{"formula": "a single C adatom on W(110)", "xc": "r2SCAN+rVV10", "remark": "this method missed its lab check on barriers", "hopping diffusion barrier in the easiest direction [eV]": 1.121}
{"formula": "SiO2 in the amorphous state", "case": "one HCl molecule, diffusion bottleneck of a single cell, in an Si7O7 ring, centered 2.1 Å from the closest atom of the guest-free glass, closest contact d(H–O) = 2.06 Å", "xc": "transition-state theory on r2SCAN+rVV10", "remark": "not checked against measurements; a learned potential made the glass; uncertain by an order of magnitude or more; a real film may be far more permeable", "log10 of the permeability in mol/(m s Pa) (that cell's, dilute gas, 200 °C)": -27.0, "log10 of the permeability in mol/(m s Pa) (that cell's, dilute gas, 400 °C)": -23.5, "log10 of the permeability in mol/(m s Pa) (that cell's, dilute gas, 900 °C)": -19.8}
{"formula": "Ir(111)-(2×2) with 0.25 ML of O in fcc sites", "case": "Cl atom (in ClSi; bonded to Si) of reacted SiH3Cl (split into ClSi (on Ir and O), 2 × H (on Ir) and OH (with O from the slab, with no bond to the surface)), 0.98 nm⁻² coverage", "xc": "r2SCAN ΔSCF on r2SCAN+rVV10 geometries", "remark": "its lab check passed, but had no case like this; other products may be lower", "core-level Cl 2p3/2 binding energy (from the Fermi level, calibrated to one measured line) [eV]": 198.72}
{"formula": "the aqueous oxidation of the Ge-Ge bond of Ge(GeH3)(SiH3)(OH)-GeH3 (a cluster model of SiGe) by HO2⁻", "case": "3 further explicit waters, etchant at 1 mol/L, one-step oxidation", "xc": "ωB97M-V/SMD//B3LYP-D4", "remark": "this method missed its lab check; ωB97M-V's barriers for Ge and SiGe are far above those from measured etch rates", "Gibbs energy barrier at 25 °C (largest rise from the reactants or any minimum reached first) [kJ/mol]": 82.3, "log10 of the Eyring rate per bond in s⁻¹ (25 °C, 1 mol/L of etchant)": -1.6, "log10 of the second-order Eyring rate constant per bond in L mol⁻¹ s⁻¹ (25 °C, dilute limit)": -1.6}
{"formula": "gas-phase dissociation BMe2(NH3)⁺ → BMe2 + NH3⁺", "xc": "ωB97M-V//ωB97X-D3(BJ)", "remark": "not checked against measurements", "dissociation energy at 0 K [eV]": 6.46}
{"formula": "AlCl adsorbed on the Al/Ir-terminated IrAl(110) surface", "xc": "detailed balance with unit sticking on optB88-vdW//rev-vdW-DF2", "remark": "the same calculation in rev-vdW-DF2 missed its lab check on binding energies", "log10 of the desorption rate constant in s⁻¹ (200 °C)": -17.8, "log10 of the desorption rate constant in s⁻¹ (300 °C)": -11.9, "log10 of the desorption rate constant in s⁻¹ (400 °C)": -7.8}
{"formula": "Al3Ni2", "sg": "P-3m1, no. 164", "case": "Vac_Al center, Wyckoff position 1a of Al", "xc": "PBEsol + dilute-defect thermodynamics", "remark": "not checked against measurements", "effective formation energy at low temperature (stoichiometric crystal) [eV]": 2.93}
{"formula": "Si3N4 on the polar faces of Al0.25Ga0.75N", "case": "N atom (bonded to 4 Ga at 1.94 to 1.96 Å; 5.9 Å into the Al0.25Ga0.75N from the interface at the N face (000-1) of Al0.25Ga0.75N) in a stack", "xc": "HSE06 ΔSCF", "remark": "atoms' shifts narrowly missed their lab check; one small model of the interface", "core-level N 1s binding-energy shift (relative to the mean line inside the Al0.25Ga0.75N) [eV]": 0.10}
{"formula": "gas-phase dissociation SiMe(OH)3 → SiMe(OH)2 + OH", "xc": "r2SCAN-D4//ωB97X-D3(BJ)", "remark": "not checked against measurements", "bond dissociation energy at 0 K [eV]": 5.56}
{"formula": "the gas-phase dissociative ionization e⁻ + BaH → Ba⁺ + H + 2 e⁻", "xc": "B2GP-PLYP-D3(BJ)//ωB97X-D3(BJ)", "remark": "not checked against measurements", "thermochemical threshold energy at 0 K [eV]": 7.04}
{"formula": "amorphous oxide of In and Ga in the atomic ratio 3:1", "case": "O atom (bonded to 3 In and 1 Ga; 3.17 Å from the defect) at an O vacancy holding one H (charge -1; as H on metal; the missing O was bonded to 4 In; nearest metals Ga at 1.6 Å, In at 2.2 Å, In at 2.3 Å, In at 2.6 Å and In at 3.7 Å)", "xc": "HSE06 on r2SCAN geometries", "remark": "such values missed their lab check; a learned potential made the glass; it may ionize in a larger cell; metals trap two of the electrons, and in HSE06 such forms are almost never as stable as charge +1", "quadrupole coupling C_Q of ¹⁷O [MHz]": -2.03}
{"formula": "CH3NCH2 adsorbed on RhSi(011) (MnP type, b < a < c setting) with Si termination", "xc": "optB88-vdW//rev-vdW-DF2", "remark": "the same calculation in rev-vdW-DF2 missed its lab check on binding energies", "harmonic free energy of adsorption at 10 Pa (200 °C) [eV]": -0.22, "harmonic free energy of adsorption at 10 Pa (300 °C) [eV]": 0.02, "harmonic free energy of adsorption at 10 Pa (400 °C) [eV]": 0.27}